| formula | space group | functional | states at the Fermi level [per eV per atom] |
|---|---|---|---|
| Sc2Zn17 | R-3m | r2SCAN | 0.23 |
| Hf3NbZn8 | R3m | r2SCAN | 0.48 |